Calculated properties

Formula  Space group  Functional  Ratio of the second-greatest to the greatest of the three principal plasma energies  Share of sunlight that a flat surface absorbs [%]  Transmittance of daylight through a film 10 nm thick [%]  Plasmonic quality −ε1/ε2 at 633 nm  Reflectance at 633 nm [%]  Contrast of the reflectance between polarisations at 633 nm [points]
zirconium nitride  P$\bar{3}$m1, trigonal  r2SCAN+rVV10  0.60  42  61  0.39  51  55